First-principles data

Q: What does G0W0 from PBE give for Tl$_{6}$SI$_{4}$ (space group P4/mnc, No. 128) (geometry: r2SCAN-rVV10)?
A: The computed min. direct gap is 2.41 eV.
In experiments on it, the band gap is 2.04 eV.

Q: What does PBEsol+DMFT at 600 K with a fixed double counting, paramagnetic give for skutterudite RhSb$_{3}$ (geometry optimized with r2SCAN)?
A: The computed E$_{g}$ is 0.00 eV.

Task: estimate the RPBE result for HoAu$_{2}$ (space group I4/mmm, No. 139).
Answer: enthalpy of formation -0.87 eV/atom

Q: What does r2SCAN+rVV10 give for tetragonal LaOCl (space group P4/nmm, No. 129)?
A: The computed E$_{g}$ is 4.47 eV.